Simulation summary

1. tetragonal BaAu2Si (space group I-42d): r²SCAN ε″ (interband, 0.5 eV) 40, ε″ (interband, 0.75 eV) 55, ε″ (interband, 1 eV) 34, ε″ (interband, 1.25 eV) 27, ε″ (interband, 1.5 eV) 20, ε″ (interband, 2 eV) 8.7
2. cubic TiIrPtZn (space group F-43m): r²SCAN ε″ (interband, 3 eV) 23, ε″ (interband, 5 eV) 11
3. Sc2MgCu3 (space group P-3m1): r²SCAN ε″ (interband, 3 eV) 8.9, ε″ (interband, 5 eV) 9.1
4. rhombohedral Sc2NiZn3 (space group R-3m): r²SCAN ε″ (interband, 0.5 eV) 55, ε″ (interband, 0.75 eV) 38, ε″ (interband, 1 eV) 25, ε″ (interband, 1.25 eV) 22, ε″ (interband, 1.5 eV) 16, ε″ (interband, 2 eV) 16
5. monoclinic Pt6Ag5 (space group C2/m): r²SCAN ε″ (interband, 0.5 eV) 130, ε″ (interband, 0.75 eV) 77, ε″ (interband, 1 eV) 53, ε″ (interband, 1.25 eV) 39, ε″ (interband, 1.5 eV) 29, ε″ (interband, 2 eV) 19
6. cubic ScTiFe4 (space group F-43m): r²SCAN ε″ (interband, 3 eV) 15, ε″ (interband, 5 eV) 8.3
7. hexagonal HfTiBiAs (space group P-6m2): r²SCAN ε″ (interband, 3 eV) 18, ε″ (interband, 5 eV) 10
8. tetragonal Sc3Pd2Al (space group P4/mmm): r²SCAN ε″ (interband, 0.5 eV) 51, ε″ (interband, 0.75 eV) 43, ε″ (interband, 1 eV) 26, ε″ (interband, 1.25 eV) 19, ε″ (interband, 1.5 eV) 17, ε″ (interband, 2 eV) 13
9. CsCl-type HoRh: r²SCAN ε″ (interband, 3 eV) 8.0, ε″ (interband, 5 eV) 12
10. hexagonal LaPd3Ge2 (space group P6_3/mmc): r²SCAN ε″ (interband, 0.5 eV) 60, ε″ (interband, 0.75 eV) 45, ε″ (interband, 1 eV) 23, ε″ (interband, 1.25 eV) 19, ε″ (interband, 1.5 eV) 15, ε″ (interband, 2 eV) 12
11. cubic Sc2FeCu (space group Fm-3m): r²SCAN ε″ (interband, 0.5 eV) 30, ε″ (interband, 0.75 eV) 35, ε″ (interband, 1 eV) 47, ε″ (interband, 1.25 eV) 38, ε″ (interband, 1.5 eV) 28, ε″ (interband, 2 eV) 16
12. trigonal LaCuI (space group P-3m1): r2SCAN+rVV10 ε″ (interband, 0.5 eV) 12, ε″ (interband, 0.75 eV) 17, ε″ (interband, 1 eV) 18, ε″ (interband, 1.25 eV) 11, ε″ (interband, 1.5 eV) 10, ε″ (interband, 2 eV) 3.2
13. LaRuRhAs2 (space group I-4m2): r²SCAN ε″ (interband, 3 eV) 9.6, ε″ (interband, 5 eV) 9.3
14. Y2AgSn (space group Amm2): r²SCAN ε″ (interband, 3 eV) 7.8, ε″ (interband, 5 eV) 9.6
15. monoclinic Ca2Au2ZnIn3 (space group Cm): r²SCAN ε″ (interband, 3 eV) 14, ε″ (interband, 5 eV) 4.1
16. orthorhombic Zr4C2As (space group Cmcm): r²SCAN ε″ (interband, 0.5 eV) 34, ε″ (interband, 0.75 eV) 36, ε″ (interband, 1 eV) 36, ε″ (interband, 1.25 eV) 28, ε″ (interband, 1.5 eV) 21, ε″ (interband, 2 eV) 13
17. HfCoAl (space group P-62m): r²SCAN ε″ (interband, 3 eV) 17, ε″ (interband, 5 eV) 8.5
18. tetragonal ScRu2Ga (space group P4/mmm): r²SCAN ε″ (interband, 3 eV) 13, ε″ (interband, 5 eV) 10
19. tetragonal YRh2Ga (space group P4/mmm): r²SCAN ε″ (interband, 3 eV) 11, ε″ (interband, 5 eV) 13
20. La3YCu4 (space group P4/mmm): r²SCAN ε″ (interband, 0.5 eV) 41, ε″ (interband, 0.75 eV) 31, ε″ (interband, 1 eV) 24, ε″ (interband, 1.25 eV) 19, ε″ (interband, 1.5 eV) 14, ε″ (interband, 2 eV) 12
21. monoclinic Y6P3TeS2 (space group C2/m): r²SCAN ε″ (interband, 0.5 eV) 11, ε″ (interband, 0.75 eV) 3.4, ε″ (interband, 1 eV) 5.4, ε″ (interband, 1.25 eV) 4.8, ε″ (interband, 1.5 eV) 2.3, ε″ (interband, 2 eV) 1.5
22. tetragonal ZrP2 (zirconium diphosphide) (space group P4/nmm): r²SCAN ε″ (interband, 0.5 eV) 30, ε″ (interband, 0.75 eV) 17, ε″ (interband, 1 eV) 12, ε″ (interband, 1.25 eV) 10, ε″ (interband, 1.5 eV) 13, ε″ (interband, 2 eV) 24
23. tetragonal La2Rh4SnGe3 (space group P-4m2): r²SCAN ε″ (interband, 3 eV) 11, ε″ (interband, 5 eV) 9.0
24. tetragonal La2Pd2Ag (space group P4/mbm): r²SCAN ε″ (interband, 0.5 eV) 57, ε″ (interband, 0.75 eV) 58, ε″ (interband, 1 eV) 37, ε″ (interband, 1.25 eV) 21, ε″ (interband, 1.5 eV) 17, ε″ (interband, 2 eV) 13